We ran r²SCAN+D3(BJ) on chalcopyrite CdSnAs2 (I-42d) (remark: doubtful: it includes the strain energy of another functional's geometry) and found that its formation enthalpy is -0.18 eV atom⁻¹. In the lab, it shows a formation enthalpy of -60.7 kJ/mol, or -0.157 eV/atom.

When MgZn5Te2Se4 (Cm, No. 8) is calculated with DFT-PBEsol (remark: doubtful), the ε_s is 10.4.

When Sr2Mn2OTe2F2 (I4/mmm, No. 139) (under uniaxial strain of -1.5% in the [110] direction) is calculated with DFT-r2SCAN, the mean atomic volume is 20.1 Å³/atom.

We ran DFT-PBEsol on Ba2ZnAsP (Ima2, No. 46) (remark: doubtful) and found that its direction-averaged hole mass m_h (harmonic mean) is 0.447 m₀.

When AlSiCN (P3m1, No. 156) (+1.2% isotropic strain within the (0001) plane) is calculated with r²SCAN50, the computed band gap is 7.19 eV.

We ran DFT-HSE06 on MoAu5 (P2/m, No. 10) and found that its computed band gap is 0.00 eV.

We ran PET-OMAD-S (machine-learned potential) on HgZn3Se4 (P-43m, No. 215) (in the HgZn3S4 lattice) and found that its frequency of the lowest Γ-point optical mode (negative values denote imaginary frequencies) is -26.08 cm-1.

When Mg3ZnO (Pm-3m, No. 221) is calculated with DFT-PBEsol, the frequency of the lowest Γ-point optical mode (negative values denote imaginary frequencies) is 147.6 cm-1.

When KRbHgTe (F-43m, No. 216) is calculated with SevenNet-0+D3(BJ) (machine-learned potential), the polycrystalline P-wave velocity is 2.245 km s⁻¹, the polycrystalline shear wave velocity is 1.052 km s⁻¹ and the θ_D from the mean sound velocity is 106.6 K.

We ran DFT-PBEsol on Mg3Cd2ZnTe6 (P-4m2, No. 115) and found that its frequency of the lowest Γ-point optical mode (negative values denote imaginary frequencies) is 26.77 cm-1, its mean clamped-ion dielectric constant is 7.043, its average lattice thermal conductivity at 300 K is 4.186 W m-1 K-1, its in-plane (⊥ c) lattice thermal conductivity at 300 K is 4.714 W m-1 K-1, its lattice thermal conductivity in the c direction at 300 K is 3.130 W m-1 K-1 and its isotopically pure lattice thermal conductivity κ_pure at 300 K, averaged over x, y and z is 4.270 W m-1 K-1.

When Sr4ZnIn (P4/mmm, No. 123) is calculated with DFT-r2SCAN, the unit cell dimension a is 4.011 Å, the cell parameter along the c axis is 14.57 Å, the mass per unit volume is 3.761 g/cc, the mean NN distance is 3.433 Å, the shortest center-to-vertex distance in the Zn coordination polyhedron is 3.382 Å and the d_max from Zn to its first coordination shell is 3.382 Å.

When Si5C3Ge2 (Imm2, No. 44) is calculated with DFT-r2SCAN (remark: doubtful: it relaxed to a cell whose proportions differ from the given one's by over 8%), the near-Fermi-level density of states (DOS, window half-width ≈ 0.4 eV) is 0.094 states/eV per atom.